gas-phase formation of RuO(SiCl3)F3 and SiCl3F from RuOF4 and Si2Cl6 by silylation / ωB97X-D3(BJ) (remark: a species has a lower, rearranged form) / newly formed Ru–Si bond distance in product 1: 2.41 Å / Ru–Si Mayer bond order in the first product (new bond): 0.81 / q_Ru (Hirshfeld, product 1): 0.75 e
gas-phase reaction Ru(CH2CHCH2)2(cod) + Si2H6 → Ru(CH2CHCH2)(SiH3)(cod) + SiH3CH2CHCH2, cod: 1,5-cyclooctadiene / ωB97X-D3(BJ) / newly formed Ru–Si bond distance in product 1: 2.30 Å / Ru–Si Mayer bond order in the first product (new bond): 1.05 / q_Ru (Hirshfeld, product 1): 0.31 e / r(Si–C) for the bond formed in the second product: 1.88 Å / Si–C Mayer bond order in the second product (new bond): 1.03 / charge on the silicon centre in the second product by Hirshfeld partitioning: 0.31 e